Calculated properties

r2SCANh gives AgIrS2 (P21/m) a computed band gap of 1.71 eV.
HSE06 gives CuMgHgInTe4 (I-4) a computed band gap of 1.27 eV.
HSE06 gives Gd2NH3 (Pn-3m) a computed band gap of 0.63 eV.
r2SCAN predicts that LaYSiO4Te (Pbcm) has a computed band gap of 2.34 eV.
r2SCAN predicts that Ba3HfO5 (P4/nmm) has a computed band gap of 1.47 eV.
HSE06 predicts that CuAt (F-43m) has a computed band gap of 1.35 eV.
HSEsol predicts that Cu11MgHg6Sn5BTe24 (P1) has a computed band gap of 0.51 eV.
HSE06 predicts that Hg2Ta2O7 (P3121) has a computed band gap of 2.34 eV. In experiments on Hg2Ta2O7 (Fd-3m), the band gap is 1.8 eV (n-type electrode).